Calculated properties

Formula, Space group, System, Functional, Result
tungsten molybdenum silicide WMoSi4, P2_1/m, "As_Si (next to 2 Mo, 5 Si and 3 W), 1 in 16", revPBE, "near-Fermi-level density of states (DOS, window half-width ≈ 0.4 eV) 0.168 states/eV per atom"
face-centered cubic cobalt metal, -, "C_i^×, 27-atom cell", r²SCAN, "near-Fermi-level density of states (DOS, window half-width ≈ 0.4 eV) 0.844 states/eV per atom; spin polarization around the Fermi energy -66.44 %; net μ_spin per cell 46.48 Bohr magnetons; highest spin magnetic moment among all atomic sites 1.892 Bohr magnetons"
Hf-V-Re compound Hf2VRe3, P6_3/mmc, -, GGA-PBE, "near-Fermi-level density of states (DOS, window half-width ≈ 0.4 eV) 0.746 states/eV per atom"
zirconium titanium molybdenum silicide ZrTiMoSi6, P2, -, GGA-PBEsol, "near-Fermi-level density of states (DOS, window half-width ≈ 0.4 eV) 0.300 states/eV per atom"